DFT results

With LDA, we obtain for B1 zirconium(IV) carbide a shear modulus of elasticity of 177 GPa and an E-modulus of 428 GPa. As measured, ZrC (Fm-3m) has a shear modulus of 170 GPa (cubic, polycrystal, 293 K) and a Young's modulus of 400 GPa (B1).
With r²SCAN, we obtain for orthorhombic IrIn3 in Pnma a shear modulus of elasticity of 40 GPa and an E-modulus of 107 GPa.